Calculations on GdThAu$_{2}$ (Pmn2$_{1}$) with r2SCAN yield a n(Th 5f) per atom summed over filled states of 0.5, an occupied Th 5f band center relative to the Fermi level of -2.17 eV, a n(Au 5d) per atom summed over filled states of 9.5 and an occupied Au 5d band center relative to the Fermi level of -5.32 eV.
Calculations on Ca$_{5}$Au$_{6}$In (Immm) with r2SCAN yield a spectral reflectance R(λ) at 450 nm of 53 %, a spectral reflectance R(λ) at 550 nm of 62 %, a spectral reflectance R(λ) at 633 nm of 70 % and a spectral reflectance R(λ) at 650 nm of 71 %.